Simulation summary

- Gd-doped zinc-blende AlN (4.17% of cations replaced), stress-free, Al46Gd2N48 SQS supercell, one configuration: r²SCAN (remark: not checked against measurements) lattice parameter a 4.410 Å
- fluorine substituting for oxygen in amorphous indium gallium zinc oxide (In:Ga:Zn = 1:2:1), at an O site originally bonded to Ga at 1.83 Å, Zn at 1.91 Å, Ga at 1.97 Å: HSE06 (remark: a learned potential made the glass; not checked against measurements; one site in one model; may include the glass's own relaxation; the ion has left its site, so it's more like an interstitial near a neutral vacancy) (1+/1-) thermodynamic transition level below the conduction band edge -0.42 eV
- short-circuited TaC(111)/wz-Al0.75Sc0.25N(0001)/TaC(111) heterostructure with each electrode terminated by its C plane, thickness = 8 cation planes, lower-concentration cation in ordered zigzag chains, misfit strain applied to the rock-salt TaC electrodes, abrupt interfaces and a single domain assumed: r2SCAN+rVV10 (remark: the same calculation in HSE06 missed its lab check) electron injection barrier at the electrode from which the polarization points away 2.12 eV, Schottky barrier for electrons ΦBn (P toward the contact) 2.87 eV, Schottky barrier for holes ΦBp (P away from the contact) 2.11 eV, depth of the valence-band maximum below the electrode Fermi level (P toward the interface) 1.35 eV
- the gas-phase dissociative ionization e⁻ + SnH3(NiPr2) → SnH2(NiPr2) + H⁺ + 2 e⁻: B2GP-PLYP-D3(BJ)//ωB97X-D3(BJ) (remark: not checked against measurements) reaction threshold energy from thermochemistry at 0 K 16.47 eV
- (101)-oriented alpha-cristobalite SiO2 with 4.9 Q3 Si-OH surface sites per nm², band of the antisymmetric deformation of CH3 bonded to N (mixed with the antisymmetric deformation of CH3 bonded to C; scissor of CH2 bonded to C and N; 7 modes per cell) at the reacting site after the step O-H* + Hf(NEtMe)4 → O-Hf(NEtMe)3* + HNEtMe, A_cell = 1.6 nm²: r2SCAN+rVV10 (remark: the product may have lower forms) proportion of the band due to the named motion 63 %
- underdense amorphous InGaZnO4 of density 5.53 g/cm³, O atom (neighbours Ga at 1.91 Å (which has 3 O), Zn at 1.95 Å (3 O), Zn at 2.06 Å (4 O), Zn at 2.14 Å (4 O); 2.7 Å from the defect) at an O vacancy (charge +1; the missing O was bonded to 2 Ga and 3 Zn; nearest metals Ga at 1.6 Å, Zn at 2.3 Å, Zn at 2.4 Å, Ga at 2.4 Å and Zn at 2.4 Å): LAK on r2SCAN geometries (remark: not checked against measurements; a learned potential made the glass; this form is never the stable one in HSE06) ¹⁷O isotropic hfcc -89.0 MHz, smallest-magnitude principal component of the oxygen-17 hyperfine interaction -76.0 MHz, oxygen-17 principal hyperfine parameter A of intermediate magnitude -76.0 MHz, ¹⁷O hyperfine principal value (largest in magnitude) -114 MHz
- the reaction H2* + Cl* → HCl* + H* on Rh(111) precovered with 7.0 Cl per nm², 1.01 nm² cell: rev-vdW-DF2 length of the breaking H-H bond at the TS 1.70 Å, H···Cl distance in the TS geometry (bond making) 1.34 Å, TS imaginary mode frequency with a frozen slab (absolute value) 317 1/cm, Q_ads^TS (Bader, net) -0.03 e, ZPE correction to Ea,fwd 0.01 eV
- fluorinated rutile SnO2(110), with 4.7 terminal F and 4.7 bridging F per nm², band of the Sn-F stretch of F bonded to Sn (6 modes per cell), A_cell = 1.3 nm²: r2SCAN+rVV10 mean length of the bonds involved in the stretch 1.904 Å, longitudinal interatomic force constant (Cartesian IFC) of the bond 23.2 eV/Å²
- La3AlC (lanthanum aluminum carbide) (space group Pm-3m), geometry optimized at the r²SCAN level: HSE06 ρ₀λ product (constant mean free path approximation) 41.3 ×10⁻¹⁶ Ω m²
- dissociative ionization of gas-phase BiF3 by electron impact to give BiF2⁺ + F + 2e⁻: r2SCAN-D4//ωB97X-D3(BJ) (remark: not checked against measurements) reaction threshold energy from thermochemistry at 0 K 13.19 eV
- two-atom system of uncharged La and Hf in free space, lowest electronic state found, unrestricted calculation: scalar-relativistic r2SCAN ⟨S²⟩ at 0.9 Å 0.76, ⟨S²⟩ at 1 Å 0.76, ⟨S²⟩ at 1.1 Å 0.76, ⟨S²⟩ at 1.2 Å 3.76, ⟨S²⟩ at 1.3 Å 3.76, ⟨S²⟩ at 1.4 Å 3.76
- dissociation of adsorbed CH3N(CH)CH2 into adsorbed CH3N(CH)CH and H on Mo(110): RPBE//rev-vdW-DF2 (remark: not checked against measurements) energy of reaction with all species adsorbed separately -0.35 eV
- O dangling bond (backed by two Hf) near the interface of amorphous HfO2 on monolayer WSe2, within non-crystalline HfO2, 1.0 Å from interface no. 2: HSE06+D3(BJ) (remark: one site in one model; shallow levels aren't counted; a metastable neutral radical may be missing) charge state stable throughout the bandgap of single-layer WSe2 -1 e
- a-InGaZnO (In:Ga:Zn = 2:1:2), O atom (bonded to 2 In and 2 Zn; 2.63 Å from the defect) at an O vacancy holding one H (charge -1; as H on metal; the missing O was bonded to 3 In and 1 Ga; nearest metals Ga at 1.6 Å, In at 2.2 Å, In at 2.4 Å, In at 2.5 Å and Ga at 3.4 Å): r²SCAN (remark: such values missed their lab check; a learned potential made the glass; it may ionize in a larger cell; metals trap two of the electrons, and in HSE06 such forms are almost never as stable as charge +1; includes a lasting rearrangement of the glass) ¹⁷O quadrupole coupling constant (C_Q) -1.73 MHz, asymmetry ηQ of the quadrupole coupling tensor 0.48
- CH3C(C)CH(ads) on NiAl(110) with Al/Ni termination: rev-vdW-DF2 (remark: this method missed its lab check) E_f (vs. CH4(g), H2(g)) 4.81 eV
- process WO2Cl(g) + e⁻ → WOCl(g) + O⁺(g) + 2e⁻: PBE0-D3(BJ)//ωB97X-D3(BJ) (remark: not checked against measurements) reaction threshold energy from thermochemistry at 0 K 20.76 eV